Computed values

pristine p(2×2)-reconstructed Ge(100) with buckled dimers, surface Ge atom (bonded to 3 Ge, and to F of the adsorbate; 0.5 Å below the adsorbate-free surface's top heavy atom; one of 2 alike) beside the adsorbed product of the step WF5* → WF4* + F* (earlier: WF6 dissociates at its bond to F), θ = 0.78 nm⁻² by r2SCAN on r2SCAN+rVV10 geometries (remark: the product may have lower forms) => net Bader charge of the germanium atom in the ground state 0.65 e, spread of the Ge 3d5/2 initial-state shifts across like atoms (highest minus lowest) 0.18 eV
tetragonal iridium oxide [P4_2/mnm, no. 136], Ge diffusing interstitially by r²SCAN => Bader charge on Ge in the most stable configuration 2.23 e, magnetic moment of Ge in the lowest-energy state 0 Bohr magnetons, ΔV_rel (ground state) 13.5 Å^3, nearest germanium-oxygen separation in the lowest-energy state 1.73 Å